Task: estimate the rev-vdW-DF2//r2SCAN+rVV10 result for the reaction Mo(cht)(CO)3 → C10H7MoO3* + H* (by C-H scission; Mo(cht)(CO)3 = tricarbonyl(cycloheptatriene)molybdenum) at a full inhibitor layer of trimethoxy(propyl)silane (bound by Si(nPr)(OMe)3 → SiC5H13O2* + CH2O* + ½ H2; 2.0 per nm²), less one molecule per cell, on clean (110) facet of W (simulation cell cross-section 1.48 nm²) (remark: not checked against measurements; the reference layer relaxed to a lower form).
Answer: transition-state energy relative to the separated reactants -3.66 eV, activation barrier from the adsorbed state 1.29 eV, ΔETS = ETS(with inhibitor) − ETS(without inhibitor), best site on each surface 1.59 eV and reaction energy from the separated reactants to the adsorbed products -4.47 eV

Q: What does ωB97M-V//r2SCAN+rVV10 give for the reaction SiMe(NMe2)3 → SiC7H21N3(H)* (in which the surface's O-H bond parts, with what it took from the surface in brackets; SiMe(NMe2)3 = tris(dimethylamino)(methyl)silane) on amorphous SiO2 surface with an OH density of 4.1 nm⁻² (simulation cell cross-section 1.45 nm²) (remark: r2SCAN+rVV10 missed its lab check on barriers; one patch of a glass that a learned potential made; the reference surface relaxed to a lower form; the slab has a lower form)?
A: The transition-state energy relative to the separated reactants is -0.92 eV.

Q: What does optB88-vdW//r2SCAN+rVV10 give for the reaction O-H* + Ru(EtCp)2 → O-Ru(EtCp)* + EtCpH (Ru(EtCp)2 = bis(ethylcyclopentadienyl)ruthenium) at a full inhibitor layer of trimethoxy(propyl)silane (bound by Si(nPr)(OMe)3 + H* → SiC5H13O2* + CH4O; 1.8 per nm²) on TiN(111) ending in a complete oxygen layer at the would-be nitrogen sites, with every third O atom bonded to H (simulation cell cross-section 1.62 nm²) (remark: not checked against measurements; an unconfirmed saddle)?
A: The transition-state energy relative to the separated reactants is 1.58 eV, the activation barrier from the adsorbed state is 2.61 eV and the ΔETS = ETS(with inhibitor) − ETS(without inhibitor), best site on each surface is 1.02 eV.

Q: What does rev-vdW-DF2 on r2SCAN+rVV10 geometries give for the reaction Si-H + H2O → Si-OH + H2 of one molecule with one Si-H bond in hydrogenated amorphous SiCN with 21 atomic percent hydrogen (simulated as Si46N32C26H28) (scission of one typical 1.48 Å bond, first shell of attacked Si: 1 H + 1 N + 2 C, of departing H: 1 Si) (remark: barely checked against measurements; the glass is a bond-switching model; this glass's gap and easiest reactions may be those of defects; probably about 0.2 eV too low, to judge by coupled cluster on molecules)?
A: The relative TS energy ΔETS (w.r.t. the gas-phase reactant and guest-free glass) is 1.27 eV and the ΔE‡ relative to the molecule's lowest minimum beside the bond is 1.73 eV.

Q: What does HSE06-D3(BJ)//r2SCAN+rVV10 give for the reaction [C4H7O2]* + MoCl5 → Cl* + [C4H7O2]MoCl4 at a full inhibitor layer of butanoic acid (bound by nPrCOOH + NH2* → C4H7O2* + NH3; 4.3 per nm²), less one molecule per cell, on amorphous Si3N4 surface with 4.3 NH2 nm⁻² and 4.3 NH nm⁻² (simulation cell cross-section 1.16 nm²) (remark: not checked against measurements; an unconfirmed saddle; its edge-sharing tetrahedra may be unusually reactive; one patch of a glass that a learned potential made; the slab has a lower form)?
A: The transition-state energy relative to the separated reactants is 1.25 eV and the activation barrier from the adsorbed state is 2.24 eV.

Q: What does rev-vdW-DF2//r2SCAN+rVV10 give for the reaction Hf(NMe2)4 → Hf(NMe2)3* + NMe2* (Hf(NMe2)4 = tetrakis(dimethylamido)hafnium) at a full inhibitor layer of aniline (bound by aniline + OH* → C6H6N* + H2O; 2.7 per nm²) on amorphous MoO3 with 4.1 OH per nm² (a model of molybdenum's native oxide) (1.46 nm² cell) (remark: not checked against measurements; a structure isn't fully relaxed; from a constrained structure, not a true saddle; its electronic state is in doubt; one patch of a glass that a learned potential made)?
A: The transition-state energy relative to the separated reactants is -1.22 eV, the activation barrier from the adsorbed state is 0.28 eV and the ΔETS = ETS(with inhibitor) − ETS(without inhibitor), best site on each surface is -0.15 eV.

Task: estimate the rev-vdW-DF2//r2SCAN+rVV10 result for the reaction [C4H9S]* + Hf(NMe2)4 → NMe2* + [C4H9S]Hf(NMe2)3 (Hf(NMe2)4 = tetrakis(dimethylamido)hafnium) at a full inhibitor layer of butanethiol (bound by BuSH → C4H9S* + ½ H2; 5.6 per nm²) on bare Cu(110) (1.08 nm² cell) (remark: not checked against measurements; a structure isn't fully relaxed; a surface atom is drawn up, over an unknown barrier; an inhibitor lifts off the surface, over an unknown barrier; includes a rearrangement of the surface; the top may be a constrained point on the way into the layer).
Answer: transition-state energy relative to the separated reactants 1.97 eV

Q: What does rev-vdW-DF2 on r2SCAN+rVV10 geometries give for the reaction Ta-O + HF → Ta-F + H-O of one molecule with one Ta-O bond in amorphous Ta2O5 (mean over 2 typical bonds) (remark: barely checked against measurements; a learned potential made the glass; probably about 0.2 eV too low, to judge by coupled cluster on molecules; the search is unsure in glasses with a metal; many such bonds gave no path; the molecule may have easier ways to react; at some sites the attacked bond doesn't fully break; at some sites a higher saddle may lie on the way)?
A: The relative TS energy ΔETS (w.r.t. the gas-phase reactant and guest-free glass) is 1.46 eV.